{"compound": "interstitial H at the metastable form of the coincidence interface of Si-terminated NiSi2(111) with N-terminated TiN(111)", "system": "most stable site, one solute atom per 0.88 nm², matched at 7:12 surface cells, rotated by 10.9°, TiN strained by -2.8% and -2.8%", "method": "r2SCAN", "remark": "an idealized interface, with no sites tried inside the TiN; the clean interface may be only metastable", "shortest H-N distance from the solute [Å]": 1.04, "Bader charge of the H solute [e]": 0.36, "Voronoi volume of the H solute [Å³]": 10.0}